unimolecular decomposition SO2(OH)⁻ → OH + SO2⁻ in vacuum
functional: ωB97M-V//ωB97X-D3(BJ)
remark: not checked against measurements
dissociation energy (T = 0 K): 3.24 eV

the gas-phase dissociation WO2(OH)⁺ → WO2⁺ + OH
functional: ωB97M-V//ωB97X-D3(BJ)
remark: not checked against measurements
dissociation energy (T = 0 K): 4.94 eV

gas-phase dissociation TaEtCl4⁻ → TaEtCl3 + Cl⁻
functional: ωB97M-V//ωB97X-D3(BJ)
remark: not checked against measurements
dissociation energy (T = 0 K): 2.47 eV

fragmentation of gaseous ZnHCl⁺ to ZnH⁺ and a neutral Cl atom
functional: ωB97M-V//ωB97X-D3(BJ)
remark: not checked against measurements
dissociation energy (T = 0 K): 1.15 eV

the gas-phase dissociation dmae⁺ (rearranged) → CH2NMe2⁺ + HCHO, parent molecule: 2-dimethylaminoethoxyl radical
functional: ωB97M-V//ωB97X-D3(BJ)
remark: not checked against measurements
dissociation energy (T = 0 K): 0.85 eV

gas-phase dissociation Sn(OH)(acac)⁻ → Sn(OH) + acac⁻, acac: acetylacetonato
functional: ωB97M-V//ωB97X-D3(BJ)
remark: not checked against measurements
dissociation energy (T = 0 K): 1.75 eV

gas-phase dissociation 1-C4F8⁺ → CF2CFCF2CF2 + F⁺, parent molecule: octafluoro-1-butene
functional: ωB97M-V//ωB97X-D3(BJ)
remark: not checked against measurements
dissociation energy (T = 0 K): 12.58 eV

gas-phase dissociation HfCp2(OH)⁻ → HfCp2 + OH⁻
functional: ωB97M-V//ωB97X-D3(BJ)
remark: not checked against measurements; a ground state's spin is unsure; more diffuse functions might bind the anion more; the ion is at best metastable
dissociation energy (T = 0 K): 3.81 eV

fragmentation of gaseous InHF⁺ to InH⁺ and a neutral F atom
functional: ωB97M-V//ωB97X-D3(BJ)
remark: not checked against measurements
dissociation energy (T = 0 K): 3.95 eV

gas-phase dissociation Ti(OMe)⁻ → Ti + OCH3⁻
functional: ωB97M-V//ωB97X-D3(BJ)
remark: not checked against measurements; a ground state's spin is unsure
dissociation energy (T = 0 K): 3.11 eV

gas-phase dissociation GeMe3(NCO)⁺ → GeMe3 + NCO⁺
functional: ωB97M-V//ωB97X-D3(BJ)
remark: not checked against measurements
dissociation energy (T = 0 K): 6.70 eV

the gas-phase dissociation TiF3(NMe2)⁺ → TiF2(NMe2) + F⁺
functional: ωB97M-V//ωB97X-D3(BJ)
remark: not checked against measurements
dissociation energy (T = 0 K): 14.36 eV

gas-phase dissociation WCl5(PMe3)⁻ → WCl5⁻ + PMe3
functional: ωB97M-V//ωB97X-D3(BJ)
remark: not checked against measurements; far from the other functionals
dissociation energy (T = 0 K): 1.27 eV

gas-phase dissociation Hf(SiH3)(OMe)3⁻ → Hf(SiH3)(OMe)2 + OCH3⁻
functional: ωB97M-V//ωB97X-D3(BJ)
remark: not checked against measurements; the ion is at best metastable; a dipole-bound anion wouldn't show in this basis
dissociation energy (T = 0 K): 3.75 eV

gas-phase dissociation Ni(EtCp)H⁻ → NiH + EtCp⁻
functional: ωB97M-V//ωB97X-D3(BJ)
remark: not checked against measurements; the double hybrid and the other functionals disagree
dissociation energy (T = 0 K): 2.25 eV

the gas-phase dissociation SiH2⁺ → SiH⁺ + H
functional: ωB97M-V//ωB97X-D3(BJ)
remark: not checked against measurements
dissociation energy (T = 0 K): 1.96 eV